Simulation summary

Formula; Space group; Theory; Mean Zn-site bond distance (CN = 2) [Å]
Rb3KZn2Pb2; Pm; PBEsol; 2.657